Calculated properties

With DFT (LDA), we obtain for Al substituting for Cd (next to 3 S and 1 Se) in Cd2Zn4S5Se (Pm) (1 in 4) (remark: doubtful: it includes the strain energy of another functional's geometry) a ΔE_sub of 0.23 eV. Calculations on a substitutional arsenic impurity at the sulfur site (next to 3 Pb and 2 Sn) in SnPb3S4 (Amm2, #38) (1 out of 12) with r²SCAN+rVV10 yield a ΔE_sub of 1.90 eV. With DFT (LDA), we obtain for a substitutional ruthenium impurity at the rhodium site (next to 12 Rh) in Rh7Y (Fm-3m, #225) (1 out of 28) (remark: doubtful: it includes the strain energy of another functional's geometry) a ΔE_sub of 0.04 eV. With DFT (PBEsol), we obtain for a substitutional rhenium impurity at the aluminum site in cubic Al3Ti (1 out of 24) a ΔE_sub of -0.36 eV. With hybrid DFT (HSE06), we obtain for a substitutional copper impurity at the cadmium site (site 2 of 2) in Cd2Ba2As3 (C2/m, #12) (1 out of 12) a ΔE_sub of 0.88 eV. With r²SCAN-L, we obtain for a substitutional germanium impurity at the silicon site (9-fold site) in Rh6MgSi4 (P-6m2, #187) (1 out of 12) (remark: doubtful: it includes the strain energy of another functional's geometry) a ΔE_sub of 0.86 eV. Calculations on a substitutional phosphorus impurity at the tellurium site (site 1 of 3) in Cd5MgTe6 (P-4m2, #115) (1 out of 12) with r²SCAN+D4 yield a ΔE_sub of 1.85 eV. With hybrid DFT (HSE06), we obtain for a substitutional tin impurity at the phosphorus site (site 1 of 4) in Ga4HgP4Se (Cm, #8) (1 out of 12) a ΔE_sub of 2.05 eV. With DFT (LDA), we obtain for a substitutional palladium impurity at the nickel site in Zn8Ni4Y (C2/m, #12) (1 out of 8) (remark: doubtful: it includes the strain energy of another functional's geometry) a ΔE_sub of -0.22 eV. Calculations on Cu substituting for Mg (site 2 of 2) in Mg2CdZn3Te6 (P1) (1 in 4) with r²SCAN+rVV10 (remark: doubtful: it includes the strain energy of another functional's geometry) yield a ΔE_sub of 2.43 eV. Calculations on a substitutional titanium impurity at the aluminum site in Al2Pd (Fm-3m, #225) (1 out of 32) with PET-OMAD-S (machine-learned potential) yield a ΔE_sub of 0.72 eV. Calculations on Ge substituting for O (2-fold site) in palmierite-type Ba3Nb2O8 (R-3m) (1 in 32) with r²SCAN+D3(BJ)-ATM yield a ΔE_sub of 7.72 eV. Calculations on a substitutional nitrogen impurity at the oxygen site (site 1 of 3) in Co3Ca2O8 (C2/m, #12) (1 out of 16) with DFT (r2SCAN) yield a ΔE_sub of 3.68 eV. Calculations on a substitutional platinum impurity at the silver site (site 1 of 2) in HgAg2GeTe4 (I-4, #82) (1 out of 8) with AM05 yield a ΔE_sub of 0.36 eV. Calculations on a substitutional tin impurity at the germanium site (site 6 of 7) in Ge7S2Se2Te3 (Cm, #8) (1 out of 28) with PET-MAD-S 1.6 (machine-learned potential) yield a ΔE_sub of -0.36 eV. With DFT (PBEsol), we obtain for a substitutional fluorine impurity at the oxygen site (site 4 of 8) in V2WNbO8 (Cm, #8) (1 out of 24) a ΔE_sub of 0.62 eV.